DFT results

* amorphous InGaZnO4 of low density (4.75 g/cm³), O atom (bonded to 2 In, 1 Ga and 1 Zn; 2.94 Å from the defect) at an O vacancy (charge 0; the missing O was bonded to 2 In and 1 Zn; nearest metals In at 1.8 Å, Zn at 2.2 Å, In at 2.5 Å, Ga at 3.3 Å and In at 3.6 Å): DFT-r2SCAN (remark: such values missed their lab check; a learned potential made the glass; includes a lasting rearrangement of the glass) oxygen-17 quadrupolar coupling C_Q 3.16 MHz, electric-field-gradient (EFG) asymmetry η 0.12